r²SCAN run on KNaAl2O(BO3)2 (C2, No. 5), window: 50 120 finished: strongest infrared line between 50 and 120 cm⁻¹ = 99 cm⁻¹, strength of the strongest infrared line between 50 and 120 cm⁻¹ = 115 km/mol per formula unit, strength per volume of all the infrared lines between 50 and 120 cm⁻¹ = 0.98 km/mol per Å³, share of the strongest infrared line between 50 and 120 cm⁻¹ in the strength of all = 1 %, highest vibration at Γ, without the longitudinal shift = 1297 cm⁻¹